DFT results

At the harmonic transition-state theory on optB88-vdW//rev-vdW-DF2 level, the reaction HI* → H* + I* on Ir(111) precovered with 7.8 CO per nm² (1.03 nm² cell) (remark: the same calculation in rev-vdW-DF2 missed its lab check on clean surfaces' barriers; the layer rearranges into a higher form than its reference, and a lower one may exist; any barrier to entering the layer is left out; the saddle is mainly another motion than the bond's breaking) shows a log10(reaction probability per collision from the gas) at 300 °C, site blocking by the layer ignored of -0.4.
At the harmonic transition-state theory on r2SCAN+rVV10//rev-vdW-DF2 level, the reaction Mo(C6H6)2* → Mo(cyclo[CCHCHCHCHCH])(C6H6)* + H* on Mo(321) precovered with 10.8 O per nm² (1.67 nm² cell) (remark: the same calculation in rev-vdW-DF2 missed its lab check on clean surfaces' barriers; any barrier to entering the layer is left out; may be too fast, as any rise to the separated fragments isn't counted) shows a log10(reaction probability per collision from the gas) at 300 °C, site blocking by the layer ignored of 0.0.
According to harmonic transition-state theory on RPBE//rev-vdW-DF2, the reaction Si2H6* → 2 SiH3* on Rh(111) precovered with 2.5 Me-amd per nm² (1.57 nm² cell, Me-amd: N,N'-dimethylacetamidinate) (remark: the path may rise further; only an estimate, as no saddle converged; further bonds break past the saddle) has a log10(reaction probability per collision from the gas) at 300 °C, site blocking by the layer ignored of -7.5.
At the harmonic transition-state theory on RPBE//rev-vdW-DF2 level, the dissociation of adsorbed CH₃OH into adsorbed CH₂OH and H on Ru(0001) with 1.9 preadsorbed Cp ligands per nm² (1.59 nm² cell) (remark: any barrier to entering the layer is left out) shows a log10(reaction probability per collision from the gas) at 300 °C, site blocking by the layer ignored of -12.8.